Relaxed structures from a DFT study of an O vacancy near the interface of orthorhombic HfO2(100) on amorphous SiO2

They can include metastable forms and reference structures, such as a clean host or a free molecule. Learned potentials proposed many of the starting structures, and made any amorphous part.

A periodic cell (Hf50O173Si37, charge -1, net moment 1 μB), relaxed in HSE06:
260
Lattice="11.2608 0 0 0.0512 11.2991 0 0 0 25.829" pbc="T T T"
O 9.644 7.973 0.011
O 11.183 10.24 0.04
O 6.68 1.035 0.106
O 2.947 5.87 0.135
O 4.993 7.486 0.202
O 9.24 1.919 0.297
O 0.339 6.756 0.325
O 7.241 8.841 0.269
O 2.476 10.915 0.39
Hf 2.476 1.913 0.941
Hf 9.016 4.119 0.95
Hf 1.06 4.936 0.934
Hf 3.551 9.282 1.115
Hf 11.246 8.581 1.181
Hf 5.816 2.848 1.306
Hf 4.687 5.655 1.275
Hf 6.808 10.688 1.26
Hf 10.44 0.634 1.428
Hf 8.178 7.398 1.429
O 8.768 10.719 1.745
O 4.242 1.511 1.781
O 10.821 3.703 1.837
O 1.83 8.414 1.893
O 6.51 6.324 1.997
O 7.671 3.33 2.44
O 1.96 3.44 2.449
O 5.327 10.06 2.405
O 0.957 1.118 2.455
O 8.841 5.605 2.57
O 9.89 7.917 2.557
O 6.482 1.004 2.732
O 3.264 5.606 2.676
O 4.11 7.978 2.706
O 11.006 10.208 2.663
O 0.719 6.109 2.949
O 5.278 4.026 3.021
O 7.497 8.692 3.004
O 3.016 10.669 3.035
O 9.768 1.621 3.115
Hf 4.601 0.509 3.583
Hf 0.244 2.847 3.599
Hf 7.023 5.104 3.627
Hf 2.415 7.303 3.602
Hf 9.247 9.686 3.699
Hf 7.907 1.825 3.999
Hf 3.408 4.075 3.993
Hf 10.267 6.286 4.005
Hf 5.635 8.549 3.953
Hf 1.269 10.853 3.964
O 3.48 1.972 4.447
O 10.293 4.236 4.522
O 5.809 6.505 4.529
O 1.252 8.763 4.51
O 8.09 11.075 4.548
O 0.511 1.298 5.019
O 9.537 8.09 5.045
O 5.056 10.313 5.018
O 7.263 3.568 5.064
O 2.732 5.815 5.123
O 1.666 3.547 5.216
O 8.434 5.819 5.2
O 10.679 10.353 5.248
O 6.155 1.304 5.311
O 3.936 8.051 5.274
O 4.644 4.253 5.72
O 0.165 6.519 5.727
O 6.934 8.806 5.694
O 2.459 11.056 5.721
O 9.13 2.041 5.756
Hf 2.297 1.802 6.245
Hf 0.075 8.608 6.24
Hf 9.064 4.081 6.27
Hf 4.557 6.322 6.263
Hf 6.828 10.857 6.254
Hf 10.32 0.641 6.585
Hf 5.832 2.879 6.642
Hf 1.357 5.12 6.64
Hf 8.087 7.407 6.574
Hf 3.641 9.645 6.593
O 6.398 6.222 7.127
O 1.909 8.532 7.137
O 4.109 1.748 7.183
O 10.892 3.97 7.167
O 8.637 10.806 7.176
O 0.825 1.147 7.576
O 9.86 7.944 7.631
O 5.393 10.214 7.639
O 7.605 3.438 7.71
O 3.138 5.648 7.69
O 8.748 5.673 7.819
O 10.997 10.183 7.795
O 1.982 3.387 7.913
O 4.259 7.956 7.859
O 6.496 1.167 7.951
O 0.764 6.249 8.341
O 7.503 8.54 8.338
O 9.739 1.748 8.423
O 5.238 3.955 8.418
O 3.069 10.787 8.367
Hf 9.195 9.708 8.849
Hf 4.718 0.645 8.923
Hf 0.181 2.878 8.914
Hf 6.921 5.207 8.885
Hf 2.493 7.408 8.854
Hf 1.218 10.792 9.119
Hf 10.169 6.406 9.159
Hf 7.897 1.927 9.32
Hf 3.412 4.035 9.321
Hf 5.681 8.68 9.27
O 1.211 8.741 9.649
O 5.678 6.586 9.686
O 10.279 4.338 9.817
O 3.521 1.961 9.973
O 8.247 11.225 9.956
O 0.637 1.226 10.082
O 2.723 5.824 10.242
O 9.563 8.146 10.219
O 5.147 10.443 10.227
O 10.669 10.349 10.33
O 7.274 3.709 10.391
O 8.38 5.959 10.374
O 3.871 8.178 10.527
O 6.161 1.461 10.595
O 1.598 3.538 10.601
O 4.633 4.298 11.037
O 11.264 6.551 11
O 6.969 8.927 10.958
O 9.106 2.209 11.136
O 2.257 10.821 11.098
Hf 4.448 6.388 11.418
Hf 0.123 8.644 11.41
Hf 2.165 1.558 11.477
Hf 9.011 4.266 11.465
Hf 9.934 0.415 11.643
Hf 6.711 10.935 11.635
Hf 1.231 5.259 11.823
Hf 8.203 7.54 11.815
Hf 5.892 3.047 12.069
O 6.367 6.336 12.144
O 1.811 8.223 12.285
Hf 3.338 9.477 12.268
O 10.813 3.984 12.496
O 0.279 1.482 12.582
O 8.434 11.055 12.572
O 3.005 5.793 12.805
O 3.459 1.007 12.93
O 9.868 8.163 12.861
O 10.956 10.296 12.903
O 8.764 5.789 12.957
O 5.163 10.36 13.04
O 6.076 1.267 13.093
O 4.609 7.712 13.149
O 1.894 3.273 13.234
O 7.455 3.791 13.196
Si 0.283 2.867 13.386
O 7.279 8.238 13.534
O 4.535 3.41 13.558
Si 6.09 7.201 13.552
Si 4.778 0.514 13.737
O 0.802 5.834 13.751
Si 10.315 9.263 13.987
Si 7.802 5.137 14.109
O 2.731 9.846 14.154
Si 3.161 3.499 14.349
Si 2.279 6.106 14.29
O 6.47 5.982 14.598
O 11.008 2.674 14.849
O 0.323 8.715 14.807
O 2.887 4.871 15.147
Si 1.899 8.907 15.144
O 9.189 9.595 15.103
O 2.546 7.418 15.166
O 4.755 0.673 15.367
O 2.841 2.338 15.44
O 8.691 4.971 15.446
O 0.385 0.291 15.965
Si 11.028 1.758 16.174
Si 4.085 1.82 16.324
O 9.495 7.341 16.415
O 5.021 3.152 16.491
O 9.475 1.555 16.57
Si 9.2 8.929 16.592
Si 9.389 5.757 16.686
O 1.825 9.506 16.669
O 10.78 5.003 17.035
Si 0.591 10.444 17.122
O 0.541 2.619 17.3
O 7.457 3.069 17.252
O 7.776 9.135 17.393
O 10.442 9.648 17.367
Si 6.004 3.584 17.694
O 3.671 1.382 17.834
Si 8.646 2.16 17.811
Si 11.032 3.797 18.099
O 6.064 5.157 18.096
O 8.599 5.558 18.064
O 0.927 11.259 18.483
O 8.005 0.95 18.65
O 9.673 3.087 18.661
Si 7.057 8.895 18.855
O 5.536 2.759 18.996
Si 7.306 5.795 18.96
O 5.445 9.036 19.144
Si 4.24 1.848 19.297
O 0.633 4.297 19.339
O 7.291 7.363 19.255
O 1.233 6.867 19.664
Si 8.417 0.075 19.938
O 7.773 9.924 19.874
Si 0.33 10.898 19.939
O 10.044 11.236 19.988
O 4.715 0.548 20.1
O 0.527 9.32 20.057
O 3.277 2.658 20.332
O 7.44 5.042 20.372
Si 1.15 5.408 20.358
O 3.069 8.673 20.367
Si 1.533 8.191 20.551
Si 4.674 8.76 20.57
O 2.645 5.095 20.84
O 0.977 0.405 21.126
O 7.992 0.876 21.245
O 5.072 4.325 21.193
O 5.202 7.425 21.317
Si 3.551 3.895 21.381
Si 4.68 0.178 21.68
Si 6.576 4.601 21.66
O 0.214 5.482 21.677
O 5.036 9.905 21.657
O 1.077 7.903 22.078
O 7.23 3.247 22.219
O 3.256 0.454 22.32
Si 7.244 1.655 22.406
Si 1.684 0.645 22.542
O 5.751 1.053 22.51
O 6.51 5.758 22.789
Si 0.473 6.594 22.84
Si 5.474 7.007 22.865
O 3.307 3.673 22.965
O 1.348 2.124 23.096
O 4.093 6.644 23.596
O 10.364 6.75 23.671
O 6.17 8.199 23.728
O 1.266 10.88 23.672
O 8.09 1.402 23.759
O 1.634 6.2 23.866
Si 2.448 2.855 24.08
Si 2.878 6.885 24.677
O 3.291 1.765 24.895
O 2.702 8.4 25.194
Si 7.871 1.898 25.259
Si 10.124 6.431 25.263
Si 5.86 8.593 25.257
Si 1.176 11.089 25.261
O 1.781 3.58 25.407
O 10.585 4.789 25.507
O 7.344 3.395 25.585
O 5.164 10.006 25.641
O 0.607 1.25 25.769
O 8.559 5.904 25.813

A periodic cell (Hf50O173Si37, charge -2), relaxed in HSE06:
260
Lattice="11.2608 0 0 0.0512 11.2991 0 0 0 25.829" pbc="T T T"
O 11.191 10.268 0.034
O 6.709 0.923 0.14
O 3.041 5.829 0.177
O 7.316 8.87 0.192
O 9.237 1.919 0.283
O 0.336 6.771 0.335
O 2.462 11.001 0.349
Hf 2.48 1.943 0.943
Hf 8.894 4.156 0.938
Hf 0.995 4.931 0.942
Hf 11.215 8.606 1.184
Hf 3.498 9.444 1.22
Hf 4.82 5.684 1.29
Hf 6.844 10.593 1.337
Hf 10.435 0.685 1.438
Hf 5.899 2.876 1.395
Hf 8.135 7.39 1.404
O 8.826 10.772 1.745
O 4.232 1.568 1.794
O 10.777 3.721 1.847
O 1.787 8.454 1.9
O 0.981 1.146 2.446
O 1.958 3.483 2.421
O 6.371 6.767 2.375
O 5.261 10.079 2.415
O 7.777 3.197 2.513
O 8.803 5.621 2.526
O 9.837 7.921 2.54
O 4.068 7.989 2.618
O 3.396 5.614 2.741
O 11.029 10.217 2.662
O 6.491 0.962 2.769
O 0.724 6.104 2.939
O 7.495 8.938 2.889
O 2.989 10.697 3.007
O 9.813 1.59 3.168
O 5.3 3.848 3.173
Hf 6.978 5.029 3.528
Hf 4.629 0.499 3.603
Hf 0.238 2.862 3.591
Hf 2.412 7.283 3.569
Hf 9.272 9.722 3.679
Hf 5.689 8.329 3.833
Hf 7.921 1.811 4.047
Hf 3.415 4.058 4.014
Hf 10.236 6.285 3.996
Hf 1.26 10.868 3.976
O 3.442 1.935 4.456
O 10.284 4.243 4.52
O 1.267 8.757 4.512
O 5.767 6.374 4.635
O 8.133 11.078 4.592
O 0.512 1.3 5.027
O 9.539 8.103 5.019
O 5.051 10.298 5.016
O 7.263 3.57 5.109
O 2.701 5.815 5.144
O 1.651 3.542 5.214
O 8.455 5.829 5.194
O 3.956 8.023 5.22
O 10.7 10.352 5.25
O 6.15 1.284 5.325
O 6.932 8.75 5.619
O 0.141 6.508 5.718
O 2.448 11.036 5.728
O 9.147 2.053 5.784
O 4.572 4.205 5.791
Hf 2.294 1.793 6.24
Hf 0.081 8.592 6.223
Hf 6.806 10.801 6.214
Hf 9.048 4.096 6.264
Hf 4.539 6.301 6.275
Hf 3.658 9.615 6.54
Hf 10.312 0.629 6.583
Hf 5.832 2.867 6.649
Hf 1.344 5.112 6.635
Hf 8.08 7.386 6.556
O 1.913 8.497 7.12
O 4.101 1.724 7.19
O 10.882 3.963 7.175
O 6.393 6.219 7.16
O 8.623 10.791 7.177
O 0.814 1.133 7.58
O 9.849 7.935 7.62
O 5.39 10.188 7.632
O 7.607 3.43 7.736
O 3.117 5.624 7.721
O 8.742 5.664 7.822
O 4.255 7.939 7.844
O 10.996 10.165 7.792
O 1.972 3.37 7.915
O 6.483 1.159 7.966
O 0.751 6.249 8.341
O 7.491 8.541 8.324
O 9.733 1.726 8.441
O 5.237 3.944 8.439
O 3.066 10.759 8.358
Hf 2.486 7.401 8.841
Hf 9.188 9.701 8.832
Hf 4.7 0.626 8.907
Hf 0.168 2.867 8.906
Hf 6.913 5.199 8.886
Hf 1.216 10.787 9.104
Hf 10.16 6.402 9.15
Hf 7.883 1.919 9.318
Hf 3.401 4.032 9.311
Hf 5.675 8.671 9.257
O 1.208 8.736 9.645
O 5.668 6.581 9.697
O 10.275 4.333 9.824
O 3.516 1.949 9.97
O 8.244 11.215 9.966
O 0.635 1.217 10.084
O 9.555 8.139 10.215
O 5.146 10.43 10.226
O 2.711 5.82 10.252
O 10.665 10.342 10.322
O 7.264 3.702 10.411
O 8.373 5.954 10.376
O 3.863 8.172 10.526
O 6.159 1.453 10.608
O 1.59 3.532 10.603
O 4.62 4.291 11.045
O 11.257 6.547 11
O 6.964 8.917 10.956
O 9.101 2.206 11.143
O 2.262 10.818 11.094
Hf 4.443 6.38 11.415
Hf 0.119 8.64 11.397
Hf 2.161 1.555 11.467
Hf 9.008 4.26 11.463
Hf 9.927 0.41 11.63
Hf 6.71 10.929 11.628
Hf 1.225 5.254 11.816
Hf 8.199 7.535 11.807
Hf 5.89 3.042 12.063
O 6.364 6.325 12.149
Hf 3.337 9.471 12.248
O 1.803 8.226 12.288
O 10.806 3.981 12.506
O 0.272 1.478 12.586
O 8.433 11.047 12.574
O 2.997 5.79 12.806
O 3.456 1.019 12.93
O 9.863 8.163 12.859
O 10.957 10.296 12.895
O 8.761 5.787 12.957
O 5.153 10.36 13.036
O 6.077 1.265 13.101
O 4.607 7.705 13.149
O 1.889 3.276 13.231
O 7.449 3.785 13.206
Si 0.281 2.862 13.386
O 7.276 8.234 13.534
O 4.536 3.416 13.567
Si 6.088 7.196 13.55
Si 4.772 0.515 13.731
O 0.791 5.837 13.75
Si 10.314 9.266 13.976
Si 7.799 5.135 14.106
O 2.733 9.848 14.146
Si 3.155 3.505 14.342
Si 2.269 6.107 14.284
O 6.471 5.983 14.604
O 0.32 8.725 14.806
O 11.026 2.676 14.86
O 2.876 4.874 15.148
Si 1.9 8.91 15.13
O 9.194 9.602 15.101
O 2.54 7.418 15.162
O 4.747 0.676 15.364
O 2.833 2.346 15.437
O 8.693 4.972 15.444
O 0.392 0.3 15.987
Si 11.035 1.766 16.187
Si 4.081 1.83 16.312
O 9.503 7.343 16.406
O 5.019 3.162 16.479
O 9.478 1.566 16.576
Si 9.209 8.931 16.585
Si 9.39 5.76 16.679
O 1.833 9.505 16.66
O 10.778 5.005 17.039
Si 0.602 10.437 17.126
O 7.455 3.085 17.242
O 0.537 2.624 17.327
O 7.786 9.137 17.388
O 10.451 9.642 17.368
Si 6 3.599 17.681
O 3.661 1.403 17.824
Si 8.638 2.173 17.808
Si 11.023 3.808 18.115
O 6.064 5.172 18.085
O 8.597 5.572 18.057
O 0.95 11.225 18.498
O 7.983 0.967 18.642
O 9.659 3.098 18.667
Si 7.059 8.903 18.847
O 5.53 2.777 18.983
Si 7.305 5.804 18.955
O 5.445 9.049 19.114
Si 4.232 1.869 19.285
O 7.293 7.372 19.255
O 0.607 4.32 19.362
O 1.194 6.891 19.682
Si 8.405 0.093 19.93
O 7.768 9.939 19.866
Si 0.32 10.91 19.951
O 10.035 11.263 19.95
O 4.705 0.565 20.078
O 0.496 9.337 20.14
O 3.273 2.677 20.324
O 3.057 8.693 20.318
O 7.444 5.037 20.358
Si 1.161 5.426 20.369
Si 4.663 8.77 20.537
Si 1.532 8.206 20.571
O 2.681 5.125 20.776
O 0.95 0.456 21.12
O 7.99 0.895 21.239
O 5.087 4.318 21.194
O 5.187 7.432 21.271
Si 3.556 3.922 21.366
O 5.013 9.921 21.619
Si 4.666 0.193 21.658
Si 6.587 4.614 21.661
O 0.289 5.472 21.729
O 1.152 7.894 22.11
O 7.24 3.26 22.229
O 3.241 0.47 22.297
Si 7.237 1.664 22.41
Si 1.673 0.683 22.533
O 5.737 1.07 22.482
O 6.524 5.798 22.755
Si 5.474 7.042 22.833
O 3.28 3.721 22.945
Si 0.535 6.597 22.888
O 1.347 2.16 23.09
O 4.083 6.655 23.533
O 6.151 8.293 23.622
O 10.401 6.767 23.67
O 1.248 10.917 23.659
O 8.064 1.376 23.761
O 1.665 6.223 23.948
Si 2.442 2.899 24.077
Si 2.967 6.849 24.731
O 3.301 1.821 24.886
Si 5.935 8.488 25.216
Si 1.142 11.153 25.246
Si 7.853 1.825 25.283
Si 10.115 6.457 25.261
O 2.915 8.345 25.305
O 1.773 3.617 25.401
O 10.526 4.812 25.522
O 7.292 3.318 25.588
O 5.132 9.796 25.739
O 0.588 1.308 25.753
O 8.518 5.964 25.762
O 5.468 7.07 25.784
O 9.653 7.997 25.825
